DFT results

Cu2Re3O9 (P6/mmm, No. 191); r²SCAN; difference in %R between polarizations (λ = 633 nm) 5 points; avg. imaginary dielectric constant from band-to-band transitions (800–2500 nm) 17.3; volume-normalized absorption cross-section of a small spherical particle in water, averaged over λ = 700–1350 nm 13.7 μm² per μm³; volume-normalized absorption cross-section of a small spherical particle in water, averaged over λ = 400–700 nm 37.0 μm² per μm³
CaN4 (I4/mmm, No. 139), wavelength: 633, thickness: 10; r²SCAN; difference in %R between polarizations (λ = 633 nm) 70 points
Li4Au2InSn (I-42d, No. 122); r²SCAN; difference in %R between polarizations (λ = 633 nm) 2 points
AcTiO3 (I4/mcm, No. 140); r²SCAN; difference in %R between polarizations (λ = 633 nm) 23 points